Compound; Space group; Case; Method; Result
AsGaSZn; R3m; S_As center; HSE06; "transition level above valence band (+1/0) 1.90 eV; transition level below conduction band (+1/0) 0.02 eV"
F₃OV; P2₁/c; Fᵢ center; r2SCAN+rVV10 with HSE06 band edges; "transition level above valence band (+1/0) 2.39 eV; transition level below conduction band (+1/0) 3.01 eV; transition level above valence band (0/-1) 3.11 eV; transition level below conduction band (0/-1) 2.29 eV"
Cd₄MgS₅; R3m; In_Cd center, site 3a at 0 0 0.8; r2SCAN+rVV10 with HSE06 band edges; "transition level above valence band (+1/0) 2.35 eV; transition level below conduction band (+1/0) 0.04 eV"
defect chalcopyrite Al₂Se₄Zn; -; Se_Al center, site 2b at 0 0 0.5; HSE06; "transition level above valence band (+1/0) 1.13 eV; transition level below conduction band (+1/0) 2.16 eV; transition level above valence band (0/-1) 1.68 eV; transition level below conduction band (0/-1) 1.61 eV; transition level above valence band (-1/-2) 2.77 eV; transition level below conduction band (-1/-2) 0.53 eV"